Simulation summary

Q: What does r²SCAN give for Ge diffusing by the vacancy mechanism in nickel silicide (Ni₃Si) in Pm3̄m, no. 221 (Ge substituting for Ni together with an Ni vacancy as the initial state, whose lowest-energy solute-vacancy complex places Ge on an Si site) (remark: not checked against measurements; an upper bound; activation energies built on it missed their lab check)?
A: The migration barrier (in all three dimensions) is 1.19 eV and the top of the highest hop in which the guest moves (above the lowest guest-vacancy pair) is 0.98 eV.

Q: What does optB86b-vdW on r2SCAN geometries give for Sn diffusing by the vacancy mechanism in tantalum nitride (TaN) in P6̄m2, no. 187 (on the N sublattice, in a pair with one N vacancy) (remark: not checked against measurements; a structure wasn't relaxed in its final electronic state; activation energies built on it missed their lab check)?
A: The migration barrier (within the (001) plane) is 4.34 eV, the upper bound on the migration barrier (in all three dimensions) is 5.73 eV and the top of the highest hop in which the guest moves (above the lowest guest-vacancy pair) is 3.56 eV.

Task: estimate the GGA-PBEsol result for diffusion of the pair of substitutional Mn and a vacancy on Si sites in bulk MnP-type NiSi (remark: not checked against measurements).
Answer: migration barrier 1.33 eV

Q: What does PBEsol on r2SCAN geometries give for Fe diffusing interstitially in tantalum nitride (Ta₅N₆) in P6₃/mcm, no. 193 (remark: not checked against measurements; a lower path may be missing; may be a little too low, as the path may rely on the cell's periodic images)?
A: The migration barrier (within the (001) plane) is 3.59 eV, the upper bound on the migration barrier (in all three dimensions) is 6.26 eV and the solution energy at the highest saddle (against bulk Fe) is 6.15 eV.

Q: What does PBEsol on r2SCAN geometries give for Mg diffusing by the vacancy mechanism in Ru-Al compound Ru₂Al₃ in I4/mmm, no. 139 (on the Al sublattice, in a pair with one Al vacancy) (remark: not checked against measurements; an upper bound; activation energies built on it missed their lab check)?
A: The migration barrier (within the (001) plane) is 1.04 eV, the upper bound on the migration barrier (in all three dimensions) is 3.61 eV and the top of the highest hop in which the guest moves (above the lowest guest-vacancy pair) is 0.51 eV.

Q: What does r²SCAN give for Re diffusing by the vacancy mechanism in molybdenum nitride (MoN) in Pnma, no. 62 (Mo-site substitution plus Mo vacancy, b < c < a cell convention) (remark: not checked against measurements; the perfect host can distort, which makes this less sure; activation energies built on it missed their lab check)?
A: The migration barrier (along [100]) is 2.71 eV, the upper bound on the migration barrier (in all three dimensions) is 3.19 eV and the top of the highest hop in which the guest moves (above the lowest guest-vacancy pair) is 2.37 eV.

Task: estimate the optB86b-vdW on r2SCAN geometries result for Sn migration by the vacancy mechanism in IrAl in Pm-3m (starting from Sn on Ir's site and a vacancy of Ir, whose lowest pair has Sn moved to Al's site) (remark: not checked against measurements; a lower resting form in this method isn't counted; activation energies built on it missed their lab check).
Answer: migration barrier (in all three dimensions) 3.73 eV and top of the highest hop in which the guest moves (above the lowest guest-vacancy pair) 3.73 eV

Q: What does optB86b-vdW on r2SCAN geometries give for Nb diffusing by the vacancy mechanism in titanium aluminum nitride (Ti₂AlN) in P6₃/mmc, no. 194 (on the Al sublattice, in a pair with one Al vacancy) (remark: not checked against measurements; activation energies built on it missed their lab check)?
A: The migration barrier (within the (001) plane) is 0.85 eV and the top of the highest hop in which the guest moves (above the lowest guest-vacancy pair) is 0.70 eV.

Q: What does HSE06 give for Sn diffusing interstitially in quartz-type GeO₂ (path: the lowest for long-range travel along one line, charge +4) (remark: depends on the cell's size; not checked against measurements)?
A: The migration barrier is 0.85 eV.

Q: What does r²SCAN give for diffusion of the N self-interstitial along the Σ13 (510)[001] symmetric tilt grain boundary in rock-salt TiN (remark: not checked against measurements)?
A: The migration barrier (along [001]) is 1.10 eV.

Q: What does RPBE on r2SCAN geometries give for Al migration by the vacancy mechanism in ZrSi2 in Cmcm (on Si's site, paired with a vacancy of Si, axes c < a < b) (remark: not checked against measurements; activation energies built on it missed their lab check)?
A: The migration barrier (along [001]) is 1.15 eV, the upper bound on the migration barrier (within the (010) plane) is 1.16 eV, the upper bound on the migration barrier (in all three dimensions) is 1.94 eV and the top of the highest hop in which the guest moves (above the lowest guest-vacancy pair) is 0.86 eV.

Q: What does GGA-PBEsol give for diffusion of the interstitial B along the Σ5 (310)[001] symmetric tilt grain boundary in fluorite CoSi2 (remark: not checked against measurements; a path might leave an antisite behind)?
A: The migration barrier (along [001]) is 1.64 eV and the migration barrier (along [1-30]) is 1.99 eV.

Q: What does optB86b-vdW on r2SCAN geometries give for vanadium diffusing by the vacancy mechanism in molybdenum carbide (Mo₂C) in Pbcn, no. 60 (Mo-site substitution plus Mo vacancy, a < c < b cell convention) (remark: not checked against measurements; a structure wasn't relaxed in its final electronic state; activation energies built on it missed their lab check)?
A: The migration barrier (along [001]) is 2.51 eV, the upper bound on the migration barrier (within the (010) plane) is 2.56 eV, the upper bound on the migration barrier (in all three dimensions) is 2.62 eV and the top of the highest hop in which the guest moves (above the lowest guest-vacancy pair) is 2.33 eV.

Q: What does PBEsol on r2SCAN geometries give for W diffusing interstitially in titanium silicide (TiSi₂) in Cmcm, no. 63 (a < c < b) (remark: not checked against measurements)?
A: The migration barrier (along [100]) is 2.04 eV, the migration barrier (within the (010) plane) is 2.04 eV, the upper bound on the migration barrier (in all three dimensions) is 3.37 eV and the solution energy at the highest saddle (against bulk W) is 6.65 eV.

Task: estimate the RPBE on r2SCAN geometries result for Sb migration by the vacancy mechanism in TaC in Fm-3m (on Ta's site, paired with a vacancy of Ta) (remark: not checked against measurements; activation energies built on it missed their lab check).
Answer: migration barrier (in all three dimensions) 4.98 eV and top of the highest hop in which the guest moves (above the lowest guest-vacancy pair) 2.59 eV

Task: estimate the r²SCAN result for Ni diffusing by the vacancy mechanism in vanadium nitride (VN) in P6̄m2, no. 187 (on the N sublattice, in a pair with one N vacancy) (remark: not checked against measurements; a lower path may be missing; activation energies built on it missed their lab check).
Answer: migration barrier (within the (001) plane) 3.42 eV and top of the highest hop in which the guest moves (above the lowest guest-vacancy pair) 3.42 eV

Task: estimate the RPBE on r2SCAN geometries result for Ag diffusing interstitially in Nb in Im3̄m, no. 229 (remark: not checked against measurements; activation energies built on it missed their lab check).
Answer: migration barrier (in all three dimensions) 0.17 eV

Q: What does r²SCAN give for Nb diffusing by the vacancy mechanism in Au-Al compound AuAl₂ in Fm3̄m, no. 225 (on the Al sublattice, in a pair with one Al vacancy) (remark: not checked against measurements; activation energies built on it missed their lab check)?
A: The migration barrier (in all three dimensions) is 1.53 eV and the top of the highest hop in which the guest moves (above the lowest guest-vacancy pair) is 1.53 eV.

Task: estimate the r²SCAN result for Ta migration by the interstitial mechanism in hexagonal La2O3 in P-3m1 (path: the lowest for long-range travel within one plane, charge +2) (remark: not checked against measurements).
Answer: migration barrier 2.21 eV

Task: estimate the PBEsol on r2SCAN geometries result for Os diffusing by the vacancy mechanism in molybdenum carbide (MoC) in P6̄m2, no. 187 (on the Mo sublattice, in a pair with one Mo vacancy) (remark: not checked against measurements; activation energies built on it missed their lab check).
Answer: migration barrier (along [001]) 3.55 eV, upper bound on the migration barrier (in all three dimensions) 4.36 eV and top of the highest hop in which the guest moves (above the lowest guest-vacancy pair) 2.89 eV

Task: estimate the r²SCAN result for diffusion of the interstitial H along the coincidence interface of tetragonal MoSi2(110) with Si-terminated 3C-SiC(111) (matched at 4:9 surface cells, rotated by 0.1°, SiC strained by -2% and -2.3%) (remark: this method missed its lab check; an idealized interface).
Answer: migration barrier (along [-111]) 1.00 eV, migration barrier (in the plane, perpendicular to [-111]) 1.00 eV, migration barrier in the easiest direction minus the bulk's 0.64 eV and migration barrier in the easiest direction minus the bulk's, plus the segregation energy -0.61 eV

Task: estimate the PBEsol on r2SCAN geometries result for Bi migration by the vacancy mechanism in RhAl in Pm-3m (on Rh's site, paired with a vacancy of Rh) (remark: not checked against measurements; an upper bound; activation energies built on it missed their lab check).
Answer: migration barrier (in all three dimensions) 3.36 eV and top of the highest hop in which the guest moves (above the lowest guest-vacancy pair) 1.62 eV

Task: estimate the r²SCAN result for diffusion of the pair of substitutional S and a vacancy on Ni sites along the coincidence interface of NiAl(110) with Ta-terminated WC-type TaN(0001) (13:20 supercell match, relative rotation 16.1°, with the strain (1.5% and -0.6%) applied to TaN) (remark: this method missed its lab check; an idealized interface; a path might leave an antisite behind; a lower path may exist).
Answer: migration barrier (along [001]) 4.06 eV, migration barrier (along [1-10]) 4.06 eV, migration barrier in the easiest direction minus the bulk's 1.18 eV and migration barrier in the easiest direction minus the bulk's, plus the segregation energy -1.43 eV

Task: estimate the RPBE result for diffusion of the pair of substitutional Al and a vacancy on Si sites along the (112)[1-10] symmetric tilt grain boundary in C11b MoSi2 (remark: not checked against measurements).
Answer: migration barrier (along [1-10]) 1.75 eV, migration barrier (along [11-1]) 2.53 eV, migration barrier in the easiest direction minus the bulk's 1.19 eV and migration barrier in the easiest direction minus the bulk's, plus the segregation energy -0.62 eV

Q: What does PBEsol on r2SCAN geometries give for Os migration by the interstitial mechanism in IrO2 in P42/mnm (remark: not checked against measurements; a structure wasn't relaxed in its final electronic state)?
A: The migration barrier (along [001]) is 0.48 eV, the migration barrier (in all three dimensions) is 1.64 eV, the solution energy at the highest saddle (against bulk Os) is 6.31 eV, the energy of the true interstitial above the lowest form, where it takes a host atom's site is 0.46 eV and the migration barrier as a true interstitial, never resting on a host atom's site is 0.03 eV.

Task: estimate the RPBE on r2SCAN geometries result for Cd diffusing interstitially in tantalum silicide (TaSi₂) in P6₂22, no. 180 (remark: not checked against measurements).
Answer: migration barrier (along [001]) 1.16 eV, migration barrier (in all three dimensions) 1.22 eV and solution energy at the highest saddle (against bulk Cd) 7.26 eV

Q: What does GGA-PBEsol give for diffusion of the interstitial H along the Σ5 (310)[001] symmetric tilt grain boundary in fluorite NiSi2 (remark: not checked against measurements)?
A: The migration barrier (along [001]) is 0.70 eV, the migration barrier (along [1-30]) is 0.67 eV, the migration barrier in the easiest direction minus the bulk's is 0.26 eV and the migration barrier in the easiest direction minus the bulk's, plus the segregation energy is -0.78 eV.

Task: estimate the PBEsol on r2SCAN geometries result for Na diffusing by the vacancy mechanism in tungsten carbide (W₂C) in P3̄1m, no. 162 (on the W sublattice, in a pair with one W vacancy) (remark: not checked against measurements; activation energies built on it missed their lab check).
Answer: migration barrier (in all three dimensions) 3.71 eV and top of the highest hop in which the guest moves (above the lowest guest-vacancy pair) 3.54 eV

Task: estimate the optB86b-vdW on r2SCAN geometries result for Al diffusing by the vacancy mechanism in nickel silicide (Ni₂Si) in Pnma, no. 62 (Ni-site species + V_Ni pair, cell setting with b < a < c) (remark: not checked against measurements; activation energies built on it missed their lab check).
Answer: migration barrier (along [100]) 1.31 eV, upper bound on the migration barrier (in all three dimensions) 1.52 eV and top of the highest hop in which the guest moves (above the lowest guest-vacancy pair) 1.03 eV

Task: estimate the RPBE on r2SCAN geometries result for Mn diffusing by the vacancy mechanism in ruthenium silicide (RuSi) in Pm3̄m, no. 221 (on the Ru sublattice, in a pair with one Ru vacancy) (remark: not checked against measurements; an upper bound; sensitive to the numerical settings; activation energies built on it missed their lab check).
Answer: migration barrier (in all three dimensions) 3.71 eV and top of the highest hop in which the guest moves (above the lowest guest-vacancy pair) 3.71 eV

Q: What does optB86b-vdW on r2SCAN geometries give for K migration by the vacancy mechanism in V2AlC in P63/mmc (on Al's site, paired with a vacancy of Al) (remark: not checked against measurements; activation energies built on it missed their lab check)?
A: The migration barrier (within the (001) plane) is 1.14 eV and the top of the highest hop in which the guest moves (above the lowest guest-vacancy pair) is 1.14 eV.

Q: What does PBEsol on r2SCAN geometries give for Cd diffusing interstitially in titanium aluminum carbide (Ti₂AlC) in P6₃/mmc, no. 194 (remark: not checked against measurements)?
A: The migration barrier (within the (001) plane) is 0.15 eV and the solution energy at the highest saddle (against bulk Cd) is 1.67 eV.